DFT results

With DFT-r2SCAN, we obtain for Zr2Sb [Pnma] a ħω_p (intraband, unscreened) of 2.59 eV, a lowest bare plasma energy over all polarisations of 2.28 eV, a ħω of the lowest plasmon of 17.04 eV, a solar-weighted absorptance of an optically thick sample of 47 %, a daylight transmission at 10 nm thickness of 27 % and a width of the photon-energy range with hyperbolic dispersion of 0.00 eV.
Calculations on orthorhombic V₃FeRu₂ [Cmmm] with DFT-r2SCAN yield an E_form of -0.24 eV/atom.
Calculations on La6SbSe2S3 [C2/m] with r2SCAN+rVV10 yield a shortest La–S bond length of 2.92 Å, a shortest La–Se bond length of 3.07 Å and a shortest La–Sb bond length of 3.14 Å.
With r2SCAN+rVV10, we obtain for monoclinic K₃Ce₂ThSe₆ [C2/m] a magnitude of the Ce spin magnetic moment with spin-orbit coupling of 1.13 μB.